{"compound": "PbGe", "space_group": "F-43m", "method": "DFT-PBEsol", "lattice constant a [Å]": 6.322}